Simulation summary

compound & space group & system & theory & remark & result \\
\hline
hexagonal ordered W$_{0.5}$Mo$_{0.5}$O$_{2}$ & No. 187 & point defect Cr$_{W}$, (0001)-oriented, in-plane biaxial strain of +2%, 1 of 4 sites doped & r²SCAN & doubtful: it includes the strain energy of another functional's geometry & substitution energy 1.2 eV \\
Ti5Ta & P-62m & (10-10) surface, 4.3 Å film & r²SCAN & doubtful: it includes the strain energy of another functional's geometry & surface energy 1.9 J/m2 \\